## C2/m TaSb2 (001) deposited on Pbcn MgTe2O5 (001)
r²SCAN+rVV10 with HSE06 band edges results
remark: this method failed a lab check: a barrier's change between two metals on one substrate
Schottky barrier height for electrons: 0.93 eV
Schottky barrier height for holes: 2.34 eV

## MgAg on InAlAs2(110)
r²SCAN with HSE06 band edges results
remark: this method failed its lab check
Schottky barrier height for electrons: 0.63 eV
Schottky barrier height for holes: 0.73 eV

## c-BN (110)–ZrSi interface
r²SCAN with HSE06 band edges results
remark: this method failed its lab check
Schottky barrier height for electrons: 3.01 eV
Schottky barrier height for holes: 2.77 eV

## P42/n Zr3Ge (100) deposited on Pbca PdS2 (001)
r²SCAN+rVV10 with HSE06 band edges results
remark: this method failed a lab check: a barrier's change between two metals on one substrate
Schottky barrier height for electrons: 0.33 eV
Schottky barrier height for holes: 0.58 eV

## Pm-3m HoTl (111) deposited on P42/mnm GeO2 (101)
r²SCAN+rVV10 with HSE06 band edges results
remark: this method failed a lab check: a barrier's change between two metals on one substrate; 4f levels left out
Schottky barrier height for electrons: 0.09 eV
Schottky barrier height for holes: 3.66 eV

## Ru (0001) on a ZrO2 (210) (polar orthorhombic hafnia structure) substrate
r²SCAN+rVV10 with HSE06 band edges results
Schottky barrier height for electrons: 2.35 eV

## Pm-3m ScAl3 (110) deposited on Cmcm NaAlF4 (010)
r²SCAN+rVV10 with HSE06 band edges results
remark: this method failed a lab check: a barrier's change between two metals on one substrate
Schottky barrier height for electrons: 1.75 eV
Schottky barrier height for holes: 7.55 eV

## a-Ca0.6Ti0.4O1.4/GaN heterojunction
r²SCAN with hybrid band edges results
remark: a learned potential made the glass; this method failed a lab check: barrier for electrons
conduction-band offset ΔEc (barrier for electrons): 1.575 eV